Simulation summary

DFT-PBEsol gives the (010) facet of CaZrSi2 [Amm2, No. 38] (10.2-Å-thick slab) a theoretical VBM–CBM gap of 0.0 eV.